First-principles data

Q: What does r2SCAN meta-GGA give for rhombohedral NaBa₃SbO₆ [R3̄c, #167]?
A: The density ρ is 5.94 g cm⁻³, the energy relative to the most stable decomposition products is -104 meV/atom and the crystal binding energy relative to isolated atoms is 4.96 eV atom⁻¹.